formula; space group; theory; size of the S NMR quadrupolar coupling C_Q [MHz]; S NQR frequency ν_NQR (highest line) [MHz]
SSbSc2; R3m; r²SCAN; 2.76; 1.38